{"compound": "ordered AlP0.75As0.25", "space_group": "R3m", "method": "HSE06", "calculated VBM–CBM gap [eV]": 2.0}